formula  space group  system  method  remark  result
K2Mg2AsBi  P4mm, No. 99  point defect Cu_Mg, 1/8 substitution  r²SCAN  doubtful  cell spin magnetic moment 0.332 μ_B; maximum site-projected spin moment 0.037 μ_B
rock-salt magnesium selenide  Fm-3m, No. 225  point defect Ta_Mg, 1/27 substitution  r²SCAN  -  cell spin magnetic moment 2.999 μ_B; maximum site-projected spin moment 1.850 μ_B
sodium aluminum selenide NaAlSe2  C2/c, No. 15  point defect Sb_Se, 1/16 substitution  PBEsol+SOC  -  cell spin magnetic moment 0.970 μ_B; maximum site-projected spin moment 0.254 μ_B; magnitude of the largest atomic orbital magnetic moment 0.051 μ_B
Ge3Zr2TiO9  P3, No. 143  point defect Ga_Ge (site 2 of 3), 1/9 substitution  r²SCAN  -  cell spin magnetic moment 1 μ_B; maximum site-projected spin moment 0.217 μ_B
scandium iridium oxide Sc6IrO12  R-3, No. 148  point defect V_Sc⁰, calculated in a cell of 38 atoms  PBEsol  doubtful: the cell isn't fully relaxed  cell spin magnetic moment 3 μ_B; maximum site-projected spin moment 0.741 μ_B
calcium iridium oxide Ca4IrO6  R-3c, No. 167  point defect Rh_Ir, 1/4 substitution  vdW-DF-C09  -  cell spin magnetic moment 3.999 μ_B; maximum site-projected spin moment 0.699 μ_B
chalcopyrite CuBSe2  I-42d, No. 122  point defect W_Cu, 1/8 substitution  PBEsol  -  cell spin magnetic moment 0.976 μ_B; maximum site-projected spin moment 0.448 μ_B
CsNa2SbSe4  I-42m, No. 121  point defect V_Cs⁰, calculated in a cell of 32 atoms  LDA  doubtful  cell spin magnetic moment 0.461 μ_B; maximum site-projected spin moment 0.037 μ_B
zinc molybdenum oxide Zn3Mo2O9  P2_1/m, No. 11  point defect Ga_Mo (site 2 of 2), 1/4 substitution  r²SCAN  -  cell spin magnetic moment 3 μ_B; maximum site-projected spin moment 0.771 μ_B
UMnO4  Imma  neutral Mn-on-U antisite, 24-atom cell  TASK  -  cell spin magnetic moment 21 μ_B; maximum site-projected spin moment 4.066 μ_B
willemite (zinc orthosilicate)  -  point defect Au_Zn (site 1 of 2), 1/12 substitution  r²SCAN  -  cell spin magnetic moment 1 μ_B; maximum site-projected spin moment 0.362 μ_B
cesium mercury phosphide Cs4HgP2  R-3m, No. 166  point defect Hg_P⁰, calculated in a cell of 28 atoms  r2SCAN+rVV10  -  cell spin magnetic moment 1 μ_B; maximum site-projected spin moment 0.073 μ_B
Co  Fm-3m  W substituting for Co, 1 in 27  vdW-DF-cx  doubtful  cell spin magnetic moment 38.75 μ_B
strontium lutetium bismuth oxide Sr2LuBiO6  C2/m, No. 12  point defect Hf_Lu, 1/4 substitution  optPBE-vdW  doubtful  cell spin magnetic moment 0.329 μ_B; maximum site-projected spin moment 0.036 μ_B
orthorhombic silver aluminium oxide  -  point defect Ni_Al, 1/8 substitution  r²SCAN  -  cell spin magnetic moment 3 μ_B; maximum site-projected spin moment 1.948 μ_B
Sb4Te3  R-3m, No. 166  point defect Nb_Sb (6-fold site), 1/28 substitution  LDA  doubtful  cell spin magnetic moment 2.006 μ_B
MnGe2Cl6  C2/m, No. 12  point defect H_i⁰, calculated in a cell of 27 atoms  rev-vdW-DF2  -  cell spin magnetic moment 14 μ_B; maximum site-projected spin moment 4.393 μ_B
Zn2TiO4  P4322  B substituting for Zn (4-fold site), 1 in 8  r2SCAN+D3(BJ)-ATM  -  cell spin magnetic moment 1 μ_B; maximum site-projected spin moment 0.246 μ_B
LaSeCl  Pnma, No. 62  point defect V_La⁰, calculated in a cell of 24 atoms  PBEsol  -  cell spin magnetic moment 1 μ_B; maximum site-projected spin moment 0.216 μ_B
Gd2CuS2Te2O14  P-1, No. 2  point defect V_O⁰ (site 1 of 7), calculated in a cell of 42 atoms  r²SCAN  -  cell spin magnetic moment 30 μ_B; maximum site-projected spin moment 6.938 μ_B
orthorhombic copper metagermanate  Pmma, No. 51  point defect Bi_Cu, 1/6 substitution  rVV10  not the ground state; doubtful: two programs disagree under rVV10  cell spin magnetic moment 4 μ_B; maximum site-projected spin moment 0.547 μ_B
Mg2ScSbO6  R3, No. 146  point defect V_Sb⁰, calculated in a cell of 40 atoms  PBEsol+SOC  -  cell spin magnetic moment 5 μ_B; maximum site-projected spin moment 0.589 μ_B; magnitude of the largest atomic orbital magnetic moment 0.005 μ_B
GaAl6N3P4  R3m  neutral Al vacancy (site 5 of 6), 42-atom cell  LDA  doubtful  cell spin magnetic moment 0.270 μ_B; maximum site-projected spin moment 0.048 μ_B
CaCu3Sn4O12  Im-3  neutral Cu vacancy, 40-atom cell  PBEsol  -  cell spin magnetic moment 3 μ_B; maximum site-projected spin moment 0.516 μ_B